Q: What does r2SCAN give for Li₆Zn₂Ta₅Sb₅O₃₀ (space group #1)?
A: The density is 6.84 g/cm³, the energy above competing phases is 37 meV/atom and the cohesive energy is 5.42 eV/atom.

Q: What does r2SCAN give for MgAg₃ (space group #166)?
A: The density is 8.28 g/cm³, the energy above competing phases is -5 meV/atom, the cohesive energy is 2.71 eV/atom and the states at Fermi level is 0.28 per eV per atom.

Q: What does r2SCAN give for FeCo₂Ni₃Pt₃ (space group #44)?
A: The density is 13.75 g/cm³, the energy above competing phases is 42 meV/atom, the cohesive energy is 5.16 eV/atom and the states at Fermi level is 0.64 per eV per atom.

Q: What does r2SCAN give for CuScS₂ (space group #186)?
A: The density is 3.95 g/cm³, the energy above competing phases is -28 meV/atom and the cohesive energy is 4.95 eV/atom.

Q: What does r2SCAN+U give for AgCuO₂ (space group #12)?
A: The density is 7.08 g/cm³ and the states at Fermi level is 0.13 per eV per atom.

Task: estimate the r2SCAN+rVV10 result for Nb₂OTe₄Cl₁₀ (space group #2).
Answer: density 3.81 g/cm³, energy above competing phases -4 meV/atom and cohesive energy 3.59 eV/atom

Task: estimate the r2SCAN+D4 result for PtGa₂V₂Te₇ (space group #160).
Answer: density 6.66 g/cm³ and energy above competing phases 31 meV/atom

Q: What does r2SCAN+rVV10 give for LiGe₂Br₅ (space group #12)?
A: The density is 4.13 g/cm³, the energy above competing phases is 13 meV/atom and the cohesive energy is 2.97 eV/atom.

Q: What does r2SCAN give for Ba₆Pb₁₀Zr₅O₁₆S₁₀ (space group #139)?
A: The density is 6.87 g/cm³, the energy above competing phases is 15 meV/atom and the cohesive energy is 5.37 eV/atom.

Task: estimate the r2SCAN+rVV10 result for CsGa₃S₅ (space group #14).
Answer: density 3.57 g/cm³, energy above competing phases -27 meV/atom and cohesive energy 3.86 eV/atom

Task: estimate the r2SCAN result for Co₄Be₁₇Al₃ (space group #160).
Answer: density 3.66 g/cm³, energy above competing phases 102 meV/atom, cohesive energy 4.11 eV/atom and states at Fermi level 0.10 per eV per atom

Q: What does r2SCAN give for CaGa6As6 (space group R-3m)?
A: The density is 5.06 g/cm³ and the cohesive energy is 3.33 eV/atom.

Q: What does r2SCAN give for ordered PbZr₀.₇₅Ti₀.₂₅O₃ (space group #107)?
A: The density is 7.85 g/cm³, the energy above competing phases is 40 meV/atom and the cohesive energy is 6.01 eV/atom.

Q: What does r2SCAN give for Ge₂ON₂ (space group #176)?
A: The density is 3.73 g/cm³, the energy above competing phases is 41 meV/atom and the cohesive energy is 4.65 eV/atom.

Task: estimate the r2SCAN result for Be₂Si₂C₃ (space group #137).
Answer: density 2.97 g/cm³, energy above competing phases 133 meV/atom and cohesive energy 5.84 eV/atom

Q: What does PBEsol give for PbCuOSe (space group #129)?
A: The density is 8.05 g/cm³, the energy above competing phases is 28 meV/atom and the states at Fermi level is 0.48 per eV per atom.

Task: estimate the r2SCAN result for InTaBr₃ (space group #148).
Answer: density 5.97 g/cm³, energy above competing phases 49 meV/atom and cohesive energy 3.73 eV/atom

Task: estimate the r2SCAN+rVV10 result for Cd₂AsI (space group #115).
Answer: density 5.36 g/cm³, energy above competing phases 35 meV/atom and cohesive energy 2.13 eV/atom

Q: What does r2SCAN give for ScO (space group Fm-3m)?
A: The density is 4.61 g/cm³, the energy above competing phases is 98 meV/atom, the cohesive energy is 6.55 eV/atom and the states at Fermi level is 0.45 per eV per atom.

Task: estimate the revTPSS result for Ho₃Mn₂Cu₇ (space group #166).
Answer: density 9.47 g/cm³ and states at Fermi level 0.60 per eV per atom

Task: estimate the r2SCAN result for Sr₃SnS₄ (space group #166).
Answer: density 3.91 g/cm³, energy above competing phases 52 meV/atom and cohesive energy 4.48 eV/atom

Task: estimate the r2SCAN result for Li₂ScAlS₄ (space group #5).
Answer: density 2.54 g/cm³, energy above competing phases 110 meV/atom and cohesive energy 4.46 eV/atom

Task: estimate the LDA result for Zr₃Rh₂IrIn₃ (space group #174).
Answer: density 10.44 g/cm³, energy above competing phases 18 meV/atom and states at Fermi level 0.67 per eV per atom

Task: estimate the r2SCAN result for Hf₃Ti₂TaN₆ (space group #8).
Answer: density 11.47 g/cm³, energy above competing phases 84 meV/atom, cohesive energy 7.18 eV/atom and states at Fermi level 0.33 per eV per atom

Task: estimate the r2SCAN result for Al₆As₄O₁₅ (space group #15).
Answer: density 3.61 g/cm³ and cohesive energy 5.49 eV/atom

Task: estimate the r2SCAN result for ordered RbGa₀.₅Al₀.₅Sn₂ (space group #9).
Answer: density 5.01 g/cm³, energy above competing phases 72 meV/atom and cohesive energy 2.79 eV/atom

Q: What does r2SCAN+rVV10 give for Cs₂Te₂S (space group #62)?
A: The density is 4.71 g/cm³, the energy above competing phases is 20 meV/atom and the cohesive energy is 2.89 eV/atom.

Q: What does LDA give for ErMg₂Hg₃ (space group #164)?
A: The density is 11.04 g/cm³ and the states at Fermi level is 0.39 per eV per atom.

Q: What does r2SCAN+U give for alpha-Cu₃V₂O₈ (space group #2)?
A: The density is 4.50 g/cm³ and the energy above competing phases is 6 meV/atom.
In experiments on it, the density is 4.5 g/cm³ (mcbirneyite, calculated from X-ray cell).

Task: estimate the r2SCAN result for Ga₂SiS (space group #160).
Answer: density 3.79 g/cm³, energy above competing phases 146 meV/atom, cohesive energy 3.57 eV/atom and states at Fermi level 0.12 per eV per atom

Task: estimate the r2SCAN result for CrV₃N₄ (space group #187).
Answer: density 6.50 g/cm³, energy above competing phases 81 meV/atom, cohesive energy 5.73 eV/atom and states at Fermi level 0.37 per eV per atom

Task: estimate the r2SCAN result for ScMgRhSn (space group #216).
Answer: density 6.81 g/cm³ and cohesive energy 4.23 eV/atom